{"compound": "reaction of the HF2⁻ anion with GeH2F–SiH3 (model compound for SiGe) that cleaves the Ge–Si linkage in water", "system": "3 further explicit waters, etchant at 1 mol/L, associative path", "method": "LC-ωPBE-D3(BJ)/SMD//B3LYP-D4", "remark": "this method missed its lab check; no saddle was found, so a constrained structure stands in for it", "Gibbs energy of the first transition state relative to the separated reactants (Ge-F forms and H transfer, 25 °C) [kJ/mol]": 31.8, "Gibbs energy of the second transition state relative to the separated reactants (Ge-Si breaks, 25 °C) [kJ/mol]": 168.3}
{"compound": "non-crystalline In-Zn oxide of metal composition In:Zn = 2:1", "system": "O atom (bonded to 3 In; 3.61 Å from the defect) at interstitial H (charge +1; as a hydroxyl; nearest metals Zn at 2.3 Å, In at 2.6 Å, In at 2.7 Å, In at 2.8 Å and In at 3.0 Å)", "method": "LAK on r2SCAN geometries", "remark": "such values missed their lab check; a learned potential made the glass", "quadrupole coupling C_Q of ¹⁷O [MHz]": 4.40}
{"compound": "Ge", "system": "substitutional Cd (CdGe), at the measured lattice, charge -1, spin 1/2, about Cs symmetry, nucleus: Cd with 4 Ge at 2.51 to 2.58 Å, part of the defect, 2.58 Å from the atom with the most spin", "method": "r2SCAN on HSE06 geometries", "remark": "probably depends on the cell's size; sensitive to the k-mesh; rough, as it's sensitive to the k-mesh; the isotropic part lacks core polarization", "isotropic ¹¹¹Cd hyperfine coupling a [MHz]": 79.4, "axial ¹¹¹Cd hyperfine coupling b (A∥ = a + 2b) [MHz]": -43.0}
{"compound": "CuInP2S6-type CuYP2Se6 monolayer", "system": "in a form with the mobile ion in the middle plane, moved towards the other metal, on the polar form's lattice", "method": "LDA", "remark": "not checked against measurements", "energy relative to the polar form [meV per 10-atom cell]": -8.1}